Simulation summary

* CaIr5P2 [Immm]: r²SCAN permittivity at 633 nm (ε1) 8.0, permittivity at 633 nm (ε2) 26
* Nb3Ru3Ge2Si [P31m]: r²SCAN permittivity at 633 nm (ε1) 13, permittivity at 633 nm (ε2) 30
* Ta-Cu-Au compound TaCuAu [P-6m2]: r²SCAN permittivity at 633 nm (ε1) -0.99, permittivity at 633 nm (ε2) 39
* Sc-Mg-Pt compound Sc2MgPt [P4/mmm]: r²SCAN permittivity at 633 nm (ε1) -5.0, permittivity at 633 nm (ε2) 13
* Sc2Rh3Si5 [Ibam]: r²SCAN permittivity at 633 nm (ε1) 4.0, permittivity at 633 nm (ε2) 15
* HfNbCN [R3m]: r²SCAN permittivity at 633 nm (ε1) -11, permittivity at 633 nm (ε2) 13
* LaFeCo3B [P6/mmm]: r²SCAN permittivity at 633 nm (ε1) 4.5, permittivity at 633 nm (ε2) 25
* Hf-Zr-Al-Bi compound Hf3Zr3AlBi2 [P-62m]: r²SCAN permittivity at 633 nm (ε1) 4.6, permittivity at 633 nm (ε2) 25
* Ti2MnNiPd2Al2 [P-4m2]: r²SCAN permittivity at 633 nm (ε1) 9.3, permittivity at 633 nm (ε2) 23
* Cu3SeS2 [Cmcm]: r²SCAN permittivity at 633 nm (ε1) 5.5, permittivity at 633 nm (ε2) 1.9
* Ca2Pt4AgSi3 [P-4m2]: r²SCAN permittivity at 633 nm (ε1) -7.6, permittivity at 633 nm (ε2) 13
* Ca-Mg-Au compound Ca3MgAu3 [Cmcm]: r²SCAN permittivity at 633 nm (ε1) -10, permittivity at 633 nm (ε2) 9.5